Relaxed structures from a DFT study of interstitial Ag at the Frank partial of interstitial type in Si (Fd-3m)

They can include metastable forms and reference structures, such as a clean host or a free molecule. Learned potentials proposed many of the starting structures, and made any amorphous part.

The defect in the dipole's cell (AgSi624, charge +1), relaxed in r2SCAN:
625
Lattice="20.0514 -20.3168 -0.0005 20.2121 20.3168 -0.0013 0 0 15.3992" pbc="T T T"
Si 25.356 -12.401 0.019
Si 18.644 -9.764 0.016
Si 14.132 -9.14 0.002
Si 20.892 -9.022 0.037
Si 14.141 -6.755 0.041
Si 25.546 6.821 0.035
Si 18.798 9.019 0.036
Si 25.573 9.208 -0.002
Si 21.044 9.774 0.015
Si 14.341 12.386 0.018
Si 25.37 -10.06 0.056
Si 27.656 -9.538 0.101
Si 27.654 -7.158 0.116
Si 20.91 -6.674 0.077
Si 29.926 -6.603 0.129
Si 23.188 -6.002 0.097
Si 16.375 -5.892 0.066
Si 23.218 -3.633 0.136
Si 16.385 -3.515 0.116
Si 11.8 -2.81 0.119
Si 18.662 -2.738 0.126
Si 21.027 2.752 0.123
Si 27.776 3.426 0.066
Si 23.298 3.546 0.109
Si 16.45 3.601 0.137
Si 23.319 5.927 0.061
Si 16.494 5.976 0.097
Si 9.777 6.553 0.13
Si 18.771 6.668 0.075
Si 12.042 7.13 0.117
Si 12.041 9.509 0.1
Si 14.324 10.044 0.056
Si 29.949 -4.217 0.171
Si 25.504 -2.956 0.16
Si 18.709 -0.367 0.189
Si 20.983 0.379 0.188
Si 14.164 2.89 0.165
Si 9.757 4.158 0.175
Si 25.424 -0.542 0.271
Si 14.175 0.47 0.278
Si 11.914 -0.296 0.424
Ag 29.286 1.637 0.365
Si 27.726 -0.22 0.463
Si 8.299 -1.336 1.471
Si 6.012 -1.134 1.596
Si 33.752 1.128 1.591
Si 31.481 1.344 1.559
Si 19.747 -19.148 1.749
Si 35.867 -1.962 1.746
Si 33.758 -1.134 1.693
Si 5.952 1.126 1.653
Si 3.842 1.955 1.738
Si 37.812 1.979 1.732
Si 22.088 18.352 1.731
Si 17.561 -15.996 1.835
Si 6.386 -4.759 1.84
Si 8.504 -3.63 1.839
Si 31.2 3.684 1.834
Si 33.322 4.804 1.835
Si 22.13 16.011 1.834
Si 19.94 19.158 1.75
Si 24.117 -16.063 1.868
Si 19.756 -15.206 1.853
Si 26.441 -13.258 1.943
Si 13.09 -13.187 1.868
Si 19.752 -12.876 1.896
Si 15.274 -12.223 1.888
Si 21.986 -12.151 1.918
Si 15.276 -9.866 1.925
Si 10.812 -9.554 1.894
Si 17.504 -9.017 1.946
Si 10.856 -7.18 1.889
Si 33.343 -4.759 1.902
Si 35.634 -4.261 1.87
Si 6.361 4.735 1.897
Si 28.834 7.259 1.903
Si 22.192 9.039 1.944
Si 28.883 9.63 1.898
Si 24.416 9.907 1.924
Si 17.708 12.15 1.918
Si 24.428 12.261 1.885
Si 19.94 12.884 1.896
Si 13.259 13.235 1.946
Si 26.613 13.233 1.865
Si 19.938 15.214 1.853
Si 28.741 -10.453 2.03
Si 22.006 -9.818 1.96
Si 24.282 -9.199 1.985
Si 31.009 -7.523 2.042
Si 24.3 -6.838 2.021
Si 17.519 -6.655 1.987
Si 26.582 -6.233 2.046
Si 12.98 -6.024 1.971
Si 19.781 -5.885 2.006
Si 12.968 -3.59 2.035
Si 19.811 -3.52 2.048
Si 15.229 -2.736 2.049
Si 24.446 2.765 2.04
Si 19.878 3.531 2.046
Si 19.912 5.894 2.004
Si 26.685 6.142 1.998
Si 13.109 6.199 2.046
Si 22.171 6.677 1.986
Si 15.388 6.82 2.019
Si 8.694 7.486 2.04
Si 15.412 9.182 1.984
Si 17.685 9.815 1.959
Si 10.959 10.42 2.03
Si 26.614 -3.83 2.086
Si 22.1 -2.792 2.066
Si 22.12 -0.41 2.122
Si 17.57 0.42 2.122
Si 17.592 2.796 2.065
Si 10.791 3.152 2.134
Si 26.66 3.729 2.092
Si 13.07 3.794 2.081
Si 28.916 -3.278 2.165
Si 15.304 -0.342 2.175
Si 24.386 0.358 2.183
Si 10.877 0.717 2.424
Si 28.827 -0.888 2.512
Si 8.826 -0.067 3.334
Si 30.872 0.03 3.361
Si 5.034 -1.923 3.543
Si 32.554 -1.615 3.607
Si 2.879 -1.156 3.646
Si 7.152 1.596 3.573
Si 34.666 1.945 3.558
Si 20.757 -18.344 3.679
Si 36.852 -1.147 3.671
Si 2.843 1.156 3.662
Si 36.817 1.166 3.651
Si 18.937 18.352 3.683
Si 20.83 -16.003 3.774
Si 23.047 -15.266 3.796
Si 16.47 -15.226 3.765
Si 23.077 -12.954 3.84
Si 16.434 -12.904 3.809
Si 18.646 -12.1 3.826
Si 11.957 -10.222 3.817
Si 9.708 -6.528 3.804
Si 5.181 -4.211 3.756
Si 9.727 -4.141 3.789
Si 32.257 -3.903 3.821
Si 7.444 3.879 3.818
Si 29.966 4.181 3.78
Si 34.512 4.235 3.753
Si 29.991 6.574 3.801
Si 32.126 7.73 3.796
Si 27.735 10.276 3.824
Si 21.051 12.114 3.825
Si 27.782 12.635 3.798
Si 23.261 12.928 3.808
Si 16.618 12.95 3.841
Si 23.225 15.248 3.765
Si 16.65 15.263 3.799
Si 18.863 16.01 3.774
Si 25.356 -12.401 3.869
Si 25.371 -10.06 3.908
Si 18.649 -9.76 3.867
Si 14.119 -9.16 3.853
Si 20.898 -9.014 3.888
Si 14.134 -6.769 3.892
Si 20.921 -6.664 3.927
Si 23.2 -5.98 3.948
Si 16.369 -5.899 3.916
Si 27.901 2.835 3.94
Si 23.321 5.924 3.916
Si 16.494 5.975 3.948
Si 18.772 6.668 3.927
Si 25.537 6.847 3.918
Si 18.798 9.019 3.887
Si 25.567 9.226 3.864
Si 21.044 9.774 3.866
Si 14.324 10.044 3.908
Si 14.342 12.385 3.873
Si 27.656 -9.537 3.952
Si 27.656 -7.157 3.97
Si 29.929 -6.611 3.993
Si 23.24 -3.603 3.987
Si 16.382 -3.519 3.966
Si 25.527 -2.901 4.015
Si 11.8 -2.809 3.97
Si 18.66 -2.741 3.977
Si 18.708 -0.369 4.039
Si 20.982 0.377 4.04
Si 21.029 2.751 3.976
Si 14.165 2.889 4.015
Si 23.303 3.539 3.967
Si 16.45 3.6 3.988
Si 9.757 4.158 4.025
Si 9.777 6.553 3.98
Si 12.042 7.13 3.968
Si 12.042 9.509 3.953
Si 29.955 -4.23 4.055
Si 25.515 -0.476 4.126
Si 14.175 0.47 4.128
Si 11.914 -0.296 4.274
Si 27.774 0.283 4.27
Si 8.298 -1.335 5.321
Si 31.384 1.338 5.332
Si 6.011 -1.133 5.445
Si 33.674 1.139 5.448
Si 33.749 -1.122 5.53
Si 5.951 1.127 5.503
Si 19.749 -19.147 5.602
Si 35.856 -1.955 5.596
Si 3.841 1.955 5.588
Si 37.816 1.98 5.586
Si 22.088 18.354 5.582
Si 19.942 19.16 5.604
Si 24.117 -16.063 5.718
Si 17.561 -15.995 5.685
Si 19.756 -15.204 5.703
Si 13.081 -13.207 5.716
Si 19.755 -12.873 5.747
Si 15.264 -12.231 5.736
Si 10.809 -9.567 5.74
Si 10.856 -7.189 5.737
Si 6.384 -4.756 5.692
Si 35.631 -4.255 5.72
Si 8.503 -3.628 5.69
Si 31.185 3.643 5.679
Si 6.361 4.735 5.747
Si 33.303 4.781 5.686
Si 28.837 7.222 5.735
Si 28.886 9.602 5.739
Si 24.425 12.267 5.741
Si 19.939 12.884 5.746
Si 26.61 13.237 5.718
Si 19.938 15.215 5.703
Si 22.129 16.015 5.683
Si 26.441 -13.257 5.793
Si 21.989 -12.147 5.768
Si 15.273 -9.873 5.774
Si 22.01 -9.813 5.809
Si 24.286 -9.189 5.833
Si 17.502 -9.019 5.795
Si 17.518 -6.658 5.837
Si 12.978 -6.029 5.82
Si 33.339 -4.747 5.751
Si 26.717 6.057 5.812
Si 22.171 6.674 5.838
Si 22.191 9.037 5.796
Si 15.412 9.182 5.835
Si 17.684 9.814 5.809
Si 24.411 9.914 5.784
Si 17.708 12.149 5.769
Si 13.257 13.244 5.797
Si 28.742 -10.452 5.88
Si 31.01 -7.524 5.901
Si 24.307 -6.826 5.869
Si 26.589 -6.213 5.894
Si 19.78 -5.885 5.855
Si 26.625 -3.804 5.93
Si 12.967 -3.593 5.884
Si 19.812 -3.522 5.897
Si 22.1 -2.792 5.915
Si 15.228 -2.738 5.898
Si 24.468 2.748 5.89
Si 17.593 2.795 5.915
Si 19.879 3.529 5.897
Si 26.729 3.61 5.867
Si 13.07 3.792 5.93
Si 19.912 5.893 5.855
Si 13.109 6.196 5.895
Si 15.387 6.819 5.869
Si 8.694 7.487 5.89
Si 10.96 10.419 5.885
Si 28.904 -3.168 5.983
Si 22.123 -0.415 5.97
Si 15.303 -0.344 6.025
Si 17.569 0.419 5.972
Si 24.389 0.35 6.022
Si 10.791 3.152 5.984
Si 28.816 -0.72 6.28
Si 10.877 0.716 6.274
Si 8.826 -0.066 7.184
Si 30.864 0.069 7.195
Si 5.035 -1.919 7.393
Si 32.538 -1.594 7.442
Si 7.152 1.596 7.422
Si 34.65 1.937 7.395
Si 20.757 -18.342 7.532
Si 2.88 -1.155 7.498
Si 36.846 -1.146 7.519
Si 2.843 1.156 7.514
Si 36.805 1.168 7.496
Si 18.932 18.353 7.534
Si 20.831 -16.001 7.624
Si 23.047 -15.265 7.646
Si 16.464 -15.229 7.614
Si 5.179 -4.207 7.606
Si 9.727 -4.146 7.637
Si 29.963 4.168 7.628
Si 34.508 4.228 7.601
Si 29.987 6.561 7.647
Si 32.122 7.723 7.642
Si 27.784 12.622 7.643
Si 16.65 15.266 7.647
Si 23.222 15.257 7.615
Si 18.863 16.011 7.624
Si 23.078 -12.952 7.69
Si 16.43 -12.907 7.656
Si 25.358 -12.398 7.718
Si 18.643 -12.101 7.674
Si 11.955 -10.229 7.664
Si 18.649 -9.76 7.716
Si 14.116 -9.163 7.701
Si 20.897 -9.013 7.737
Si 14.134 -6.772 7.74
Si 9.707 -6.535 7.651
Si 32.251 -3.883 7.667
Si 7.444 3.879 7.668
Si 25.561 6.792 7.736
Si 18.796 9.018 7.737
Si 25.579 9.189 7.698
Si 21.041 9.774 7.715
Si 27.738 10.258 7.663
Si 21.049 12.115 7.674
Si 14.342 12.389 7.721
Si 23.254 12.94 7.656
Si 16.618 12.952 7.691
Si 25.373 -10.055 7.756
Si 27.658 -9.531 7.8
Si 27.656 -7.149 7.815
Si 20.921 -6.663 7.776
Si 29.92 -6.572 7.828
Si 23.201 -5.977 7.796
Si 16.369 -5.9 7.765
Si 23.243 -3.6 7.836
Si 16.381 -3.521 7.816
Si 11.799 -2.811 7.818
Si 18.66 -2.741 7.825
Si 21.036 2.747 7.823
Si 27.894 2.827 7.807
Si 23.314 3.532 7.81
Si 16.448 3.599 7.836
Si 23.327 5.913 7.762
Si 16.493 5.974 7.797
Si 9.777 6.552 7.83
Si 18.769 6.668 7.775
Si 12.043 7.126 7.817
Si 12.044 9.502 7.801
Si 14.324 10.046 7.757
Si 29.94 -4.171 7.873
Si 25.53 -2.893 7.862
Si 18.709 -0.37 7.888
Si 20.984 0.375 7.888
Si 14.163 2.888 7.864
Si 9.757 4.158 7.875
Si 25.517 -0.469 7.973
Si 14.174 0.469 7.977
Si 11.913 -0.297 8.124
Si 27.774 0.302 8.125
Si 8.3 -1.335 9.17
Si 31.386 1.353 9.17
Si 6.013 -1.133 9.296
Si 33.673 1.144 9.299
Si 35.842 -1.951 9.442
Si 33.732 -1.118 9.374
Si 5.954 1.127 9.353
Si 3.844 1.956 9.437
Si 37.806 1.979 9.433
Si 22.087 18.354 9.433
Si 19.742 -19.147 9.451
Si 17.559 -15.996 9.534
Si 6.385 -4.758 9.537
Si 8.504 -3.629 9.537
Si 31.188 3.652 9.529
Si 33.306 4.785 9.535
Si 22.128 16.015 9.536
Si 19.94 19.16 9.452
Si 24.117 -16.063 9.568
Si 19.754 -15.205 9.552
Si 26.442 -13.257 9.642
Si 13.081 -13.205 9.562
Si 19.754 -12.874 9.595
Si 15.264 -12.23 9.584
Si 21.988 -12.148 9.617
Si 15.273 -9.873 9.622
Si 10.809 -9.568 9.587
Si 17.502 -9.019 9.644
Si 10.856 -7.19 9.584
Si 33.337 -4.743 9.593
Si 35.63 -4.253 9.566
Si 6.361 4.736 9.596
Si 28.838 7.22 9.581
Si 22.191 9.036 9.64
Si 28.887 9.6 9.585
Si 24.411 9.914 9.607
Si 17.708 12.15 9.618
Si 24.425 12.266 9.577
Si 19.939 12.885 9.596
Si 13.255 13.247 9.642
Si 26.611 13.236 9.56
Si 19.938 15.215 9.553
Si 28.741 -10.453 9.727
Si 22.009 -9.813 9.658
Si 24.285 -9.19 9.682
Si 31.008 -7.522 9.726
Si 24.306 -6.827 9.717
Si 17.518 -6.658 9.685
Si 26.588 -6.214 9.742
Si 12.978 -6.03 9.668
Si 19.78 -5.886 9.704
Si 12.967 -3.594 9.733
Si 19.811 -3.522 9.746
Si 15.227 -2.738 9.747
Si 24.467 2.745 9.744
Si 19.878 3.528 9.74
Si 26.727 3.607 9.726
Si 19.911 5.892 9.701
Si 26.718 6.055 9.665
Si 13.109 6.196 9.745
Si 22.171 6.673 9.679
Si 15.387 6.819 9.719
Si 8.694 7.487 9.739
Si 15.411 9.182 9.683
Si 17.684 9.815 9.659
Si 10.959 10.421 9.723
Si 26.624 -3.806 9.775
Si 28.903 -3.166 9.831
Si 22.099 -2.793 9.763
Si 22.122 -0.416 9.82
Si 17.569 0.418 9.82
Si 17.592 2.794 9.763
Si 10.791 3.152 9.834
Si 13.07 3.792 9.781
Si 15.303 -0.344 9.874
Si 24.387 0.348 9.87
Si 28.809 -0.717 10.129
Si 10.878 0.716 10.123
Si 8.826 -0.068 11.034
Si 30.858 0.081 11.028
Si 5.036 -1.923 11.243
Si 34.645 1.941 11.247
Si 32.522 -1.594 11.289
Si 2.881 -1.156 11.347
Si 36.801 1.168 11.348
Si 7.153 1.596 11.273
Si 20.759 -18.343 11.377
Si 36.843 -1.146 11.363
Si 2.845 1.156 11.361
Si 18.93 18.353 11.381
Si 20.83 -16.002 11.472
Si 23.047 -15.266 11.495
Si 16.466 -15.228 11.464
Si 23.076 -12.954 11.539
Si 16.432 -12.906 11.504
Si 18.644 -12.101 11.523
Si 11.957 -10.223 11.513
Si 14.118 -9.161 11.55
Si 9.708 -6.529 11.497
Si 5.182 -4.211 11.454
Si 9.727 -4.142 11.485
Si 32.253 -3.888 11.514
Si 7.444 3.879 11.518
Si 29.965 4.176 11.476
Si 34.508 4.233 11.452
Si 29.992 6.57 11.496
Si 32.126 7.729 11.489
Si 25.567 9.225 11.531
Si 27.736 10.272 11.503
Si 21.051 12.114 11.523
Si 27.783 12.632 11.488
Si 23.261 12.928 11.503
Si 16.617 12.953 11.539
Si 23.226 15.248 11.464
Si 16.648 15.267 11.494
Si 18.861 16.011 11.473
Si 25.356 -12.402 11.567
Si 25.37 -10.061 11.604
Si 18.648 -9.761 11.565
Si 27.655 -9.538 11.648
Si 20.896 -9.015 11.586
Si 14.134 -6.769 11.589
Si 20.919 -6.665 11.625
Si 23.198 -5.982 11.645
Si 16.369 -5.9 11.614
Si 23.32 5.922 11.608
Si 16.494 5.975 11.646
Si 18.771 6.667 11.624
Si 25.536 6.847 11.551
Si 18.798 9.018 11.586
Si 12.041 9.51 11.648
Si 21.044 9.774 11.563
Si 14.324 10.045 11.605
Si 14.341 12.387 11.566
Si 27.652 -7.159 11.66
Si 29.925 -6.609 11.661
Si 29.95 -4.228 11.687
Si 23.239 -3.606 11.685
Si 16.381 -3.52 11.665
Si 25.526 -2.906 11.71
Si 11.8 -2.809 11.667
Si 18.659 -2.741 11.674
Si 18.707 -0.37 11.738
Si 20.98 0.376 11.735
Si 21.026 2.749 11.669
Si 27.903 2.823 11.664
Si 14.164 2.889 11.714
Si 23.299 3.536 11.652
Si 16.45 3.6 11.685
Si 9.757 4.159 11.724
Si 9.777 6.554 11.679
Si 12.042 7.131 11.666
Si 25.511 -0.483 11.819
Si 14.175 0.469 11.827
Si 11.914 -0.296 11.973
Si 27.766 0.269 11.992
Si 8.3 -1.336 13.021
Si 31.368 1.357 13.018
Si 6.013 -1.134 13.145
Si 33.662 1.145 13.148
Si 33.736 -1.119 13.211
Si 5.952 1.126 13.203
Si 19.75 -19.148 13.297
Si 35.847 -1.952 13.288
Si 3.842 1.956 13.287
Si 37.816 1.979 13.277
Si 22.088 18.351 13.281
Si 19.941 19.158 13.3
Si 24.117 -16.063 13.417
Si 17.561 -15.996 13.382
Si 19.755 -15.206 13.402
Si 13.086 -13.195 13.41
Si 19.752 -12.876 13.444
Si 15.269 -12.226 13.433
Si 10.812 -9.555 13.434
Si 10.856 -7.18 13.432
Si 6.386 -4.76 13.389
Si 33.339 -4.753 13.437
Si 35.629 -4.254 13.416
Si 8.505 -3.63 13.388
Si 31.181 3.678 13.388
Si 6.361 4.735 13.446
Si 33.308 4.793 13.386
Si 28.839 7.251 13.419
Si 28.884 9.625 13.429
Si 24.428 12.261 13.433
Si 19.94 12.884 13.444
Si 26.613 13.232 13.412
Si 19.938 15.215 13.401
Si 22.131 16.011 13.383
Si 26.441 -13.257 13.492
Si 21.986 -12.152 13.466
Si 15.275 -9.868 13.472
Si 22.005 -9.818 13.508
Si 24.281 -9.2 13.532
Si 17.503 -9.018 13.493
Si 17.518 -6.657 13.535
Si 12.98 -6.024 13.517
Si 26.65 3.735 13.463
Si 26.684 6.144 13.474
Si 22.171 6.677 13.53
Si 22.192 9.039 13.491
Si 15.412 9.182 13.532
Si 17.685 9.814 13.508
Si 24.416 9.906 13.467
Si 17.708 12.149 13.466
Si 13.256 13.239 13.49
Si 28.74 -10.453 13.577
Si 31.007 -7.52 13.582
Si 24.298 -6.84 13.566
Si 26.58 -6.236 13.59
Si 19.78 -5.886 13.553
Si 26.615 -3.835 13.619
Si 12.968 -3.59 13.582
Si 19.81 -3.522 13.595
Si 28.92 -3.287 13.641
Si 22.099 -2.795 13.612
Si 15.229 -2.736 13.597
Si 17.592 2.796 13.613
Si 24.442 2.759 13.589
Si 19.877 3.53 13.592
Si 13.07 3.794 13.63
Si 19.912 5.894 13.552
Si 13.109 6.199 13.594
Si 15.388 6.82 13.568
Si 8.694 7.486 13.589
Si 10.958 10.422 13.577
Si 22.117 -0.413 13.669
Si 15.304 -0.342 13.725
Si 17.57 0.42 13.671
Si 24.382 0.35 13.705
Si 10.791 3.152 13.683
Si 28.834 -0.896 13.922
Si 10.878 0.716 13.973
Si 30.904 -0.05 14.803
Si 8.826 -0.068 14.883
Si 5.035 -1.923 15.092
Si 7.152 1.595 15.122
Si 34.664 1.95 15.074
Si 20.758 -18.344 15.228
Si 32.596 -1.643 15.158
Si 2.881 -1.157 15.196
Si 36.844 -1.147 15.212
Si 2.844 1.155 15.212
Si 36.815 1.167 15.191
Si 18.931 18.352 15.229
Si 20.83 -16.003 15.323
Si 23.047 -15.266 15.345
Si 16.471 -15.227 15.313
Si 5.182 -4.211 15.304
Si 9.728 -4.144 15.336
Si 34.514 4.238 15.299
Si 30.002 4.372 15.324
Si 32.166 7.792 15.342
Si 27.784 12.628 15.342
Si 23.225 15.249 15.314
Si 16.649 15.264 15.344
Si 18.863 16.01 15.322
Si 23.076 -12.954 15.389
Si 16.431 -12.906 15.355
Si 18.643 -12.103 15.374
Si 11.972 -10.179 15.365
Si 9.708 -6.532 15.35
Si 32.26 -3.921 15.369
Si 7.444 3.879 15.368
Si 30.025 6.721 15.356
Si 27.739 10.265 15.363
Si 21.051 12.114 15.373
Si 23.261 12.929 15.355
Si 16.618 12.951 15.388
